Computed values

compound, symmetry, case, functional, remark, result
Mg3PdGa2Al3, P-62m, -, HLE17, -, density of states within about 0.2 eV of the Fermi level 0.331 states/eV per atom
Al3NbTi2, "P-3m1, no. 164", -, r2SCAN, -, density of states within about 0.2 eV of the Fermi level 0.597 states/eV per atom
AlPt2Mn, "P4/mmm, no. 123", "(110) slab, t_film = 12.1 Å", HSE06, not the ground state, density of states within about 0.2 eV of the Fermi level 0.305 states/eV per atom; spin polarisation near the Fermi level -9.19 %; largest spin moment on one atom 4.558 μB
Sn2Mg2Sr, "P4/nmm, no. 129", -, MS-PBEl, -, density of states within about 0.2 eV of the Fermi level 0.188 states/eV per atom
Sc3Pd2, P4/mmm, "(110) surface, 9.2 Å film", N12, -, density of states within about 0.2 eV of the Fermi level 1.053 states/eV per atom
CrMo2, "P-3m1, no. 164", "(0001) slab, t_film = 13.2 Å", SOGGA, -, density of states within about 0.2 eV of the Fermi level 0.867 states/eV per atom
PdRh4Ti5, "P4/mmm, no. 123", "(101) slab, t_film = 11.5 Å", SOGGA, -, density of states within about 0.2 eV of the Fermi level 0.977 states/eV per atom
TaNb7, I4/mmm, "(100) surface, 11.6 Å film", BEEF-vdW, -, density of states within about 0.2 eV of the Fermi level 1.450 states/eV per atom
CuAg3, "P-6m2, no. 187", "(11-20) slab, t_film = 8.4 Å", PBEsol, -, density of states within about 0.2 eV of the Fermi level 0.286 states/eV per atom
SnLaMg, "P4/nmm, no. 129", "(100) slab, t_film = 9.2 Å", r2SCAN, -, density of states within about 0.2 eV of the Fermi level 0.734 states/eV per atom
ZnPt5Ta4, "P4/mmm, no. 123", -, HISS, -, density of states within about 0.2 eV of the Fermi level 0.304 states/eV per atom
ZnAg5Mg4, "P4/mmm, no. 123", "(110) slab, t_film = 9.2 Å", OFR2, doubtful, density of states within about 0.2 eV of the Fermi level 0.366 states/eV per atom
Sn3Ni2RhLa3, -, "thin (10-10)-oriented layer, ~13 Å thick, indexed on the ordered crystal's axes", r2SCAN, -, density of states within about 0.2 eV of the Fermi level 0.487 states/eV per atom
Pd6NiIn5, Immm, "(001) surface, 12.9 Å film", LDA, -, density of states within about 0.2 eV of the Fermi level 0.480 states/eV per atom
CuNiScMg, "F-43m, no. 216", "(110) slab, t_film = 6.6 Å", PBEsol, -, density of states within about 0.2 eV of the Fermi level 0.751 states/eV per atom
Cu2CaGe, "P6_3/mmc, no. 194", -, PBEsol, -, density of states within about 0.2 eV of the Fermi level 0.385 states/eV per atom; shear modulus (Hill average) 36.89 GPa; Young's modulus (Hill average) 93.24 GPa; elastic constant C11 171.9 GPa; elastic constant C12 65.64 GPa; elastic constant C13 19.54 GPa
RuMo2Ti2, "I4/mmm, no. 139", "(110) slab, t_film = 8.7 Å", rev-vdW-DF2, -, density of states within about 0.2 eV of the Fermi level 0.770 states/eV per atom
Zr3TaS8, R-3m, "sheet, 1 layer", BEEF-vdW, -, density of states within about 0.2 eV of the Fermi level 0.417 states/eV per atom
YAg2Al2, P4/nmm, "(110) surface, 8.5 Å film", PBEsol, -, density of states within about 0.2 eV of the Fermi level 0.608 states/eV per atom
CrRu3, P63/mmc, "(0001) surface, 6.3 Å film", LDA, -, density of states within about 0.2 eV of the Fermi level 1.155 states/eV per atom; spin polarisation near the Fermi level -13.45 %; largest spin moment on one atom 0.806 μB
Bi7La3, -, "thin (010)-oriented layer, around 13 angstroms thick, outermost bismuth swapped out for antimony", r2SCAN, -, density of states within about 0.2 eV of the Fermi level 0.499 states/eV per atom
Ir8Co, I4/mmm, "(100) surface, 16.1 Å film", r2SCAN, -, density of states within about 0.2 eV of the Fermi level 1.099 states/eV per atom; spin polarisation near the Fermi level 1.29 %; largest spin moment on one atom 2.036 μB
Rh2Ta, "I4_1/amd, no. 141", "(001) slab, t_film = 12.0 Å", HSE06, -, density of states within about 0.2 eV of the Fermi level 0.370 states/eV per atom
FeRuLaSi2, "I-4m2, no. 119", "(100) slab, t_film = 6.2 Å", r2SCAN, -, density of states within about 0.2 eV of the Fermi level 0.673 states/eV per atom; spin polarisation near the Fermi level -13.98 %; largest spin moment on one atom 2.613 μB